[Hf(C7H4O3)(OH)4]²⁻ dianion in the aqueous phase, octahedral, singlet, ligand bound by 1 carboxyl O and 1 phenolic O; ligand, in any protonation state: salicylate
functional: ωB97M-V/SMD//B3LYP-D4 with no outer waters
ε_HOMO: -8.030 eV
energy of the lowest unoccupied molecular orbital (which may be diffuse): 0.866 eV
continuum solvation energy: -792.8 kJ/mol
dipole moment about the center of mass: 9.73 D

aqueous-phase [Ce(C2H6O7P2)(OH)(H2O)5]+, dodecahedral, singlet, ligand bound by 2 phosphoryl O, protonated at alcohol O and phosphoryl O ×2; ligand, in any protonation state: 1-hydroxyethane-1,1-diphosphonate
functional: ωB97M-V/SMD//B3LYP-D4 with no outer waters
ε_HOMO: -10.028 eV
energy of the lowest unoccupied molecular orbital (which may be diffuse): -1.783 eV
continuum solvation energy: -590.9 kJ/mol
dipole moment about the center of mass: 30.31 D